DFT results

According to r²SCAN+rVV10 with HSE06 band edges, cadmium cyanamide (01-12) (R-3m) on a molybdenum diselenide (0001) (P63/mmc) substrate has a valence-band edge of CdCN2 above that of MoSe2 of -0.0298 eV and a conduction-band edge of CdCN2 above that of MoSe2 of 2.17 eV. According to r²SCAN+rVV10 with HSE06 band edges, molybdenum disulfide (0001) (P63/mmc) on a Bi2OS2(001) (P4/nmm) substrate has a valence-band edge of MoS2 above that of Bi2OS2 of -0.110 eV and a conduction-band edge of MoS2 above that of Bi2OS2 of 0.396 eV. At the r²SCAN+rVV10 with HSE06 band edges level, Fm-3m Cs2SnCl6(100) on F-43m BP(100) shows a valence-band edge of Cs2SnCl6 above that of BP of -0.913 eV and a conduction-band edge of Cs2SnCl6 above that of BP of 1.06 eV. According to r²SCAN+rVV10 with HSE06 band edges, NaErS2(0001) (R-3m) on an AgCd2GaS4(010) (Pmn21) substrate (remark: 4f levels left out) has a valence-band edge of NaErS2 above that of AgCd2GaS4 of -0.214 eV and a conduction-band edge of NaErS2 above that of AgCd2GaS4 of 0.699 eV. According to r²SCAN+rVV10 with HSE06 band edges, magnesium germanium phosphide (110) (I-42d) on a phosphorus(010) (Cmce) substrate has a valence-band edge of MgGeP2 above that of P of -1.03 eV and a conduction-band edge of MgGeP2 above that of P of 0.658 eV. According to r²SCAN+rVV10 with HSE06 band edges, strontium titanate (110) (Pm-3m) on a HgCdTe2(100) (P-4m2) [zincblende (110)] substrate has a valence-band edge of SrTiO3 above that of HgCdTe2 of -2.51 eV and a conduction-band edge of SrTiO3 above that of HgCdTe2 of 0.394 eV. At the r²SCAN+rVV10 with HSE06 band edges level, lithium chloride (100) (Fm-3m) on a carbon(100) (Fd-3m) substrate shows a valence-band edge of LiCl above that of C of -1.57 eV and a conduction-band edge of LiCl above that of C of 1.02 eV. At the r²SCAN+rVV10 with HSE06 band edges level, thallium indium diselenide (100) (I4/mcm) on a gallium arsenide (111)B (F-43m) substrate shows a valence-band edge of TlInSe2 above that of GaAs of -0.346 eV and a conduction-band edge of TlInSe2 above that of GaAs of -0.703 eV. At the r²SCAN+rVV10 with HSE06 band edges level, cesium fluoride (100) (Fm-3m) on a TmNiSb(110) (F-43m) substrate (remark: 4f levels left out) shows a valence-band edge of CsF above that of TmNiSb of -6.29 eV and a conduction-band edge of CsF above that of TmNiSb of 0.676 eV. At the r²SCAN+rVV10 with HSE06 band edges level, Na3OCl(100) (Pm-3m) on a phosphorus(010) (Cmce) substrate shows a valence-band edge of Na3OCl above that of P of -1.78 eV and a conduction-band edge of Na3OCl above that of P of 1.48 eV. At the r²SCAN+rVV10 with HSE06 band edges level, R-3m CuAlO2(01-12) on Fd-3m Ge(100) shows a valence-band edge of CuAlO2 above that of Ge of -2.19 eV and a conduction-band edge of CuAlO2 above that of Ge of 0.632 eV. At the r²SCAN+rVV10 with HSE06 band edges level, boron phosphide (110) (F-43m) on a silicon(100) (Fd-3m) substrate, lattice match 3 shows a valence-band edge of BP above that of Si of -0.633 eV and a conduction-band edge of BP above that of Si of 0.202 eV.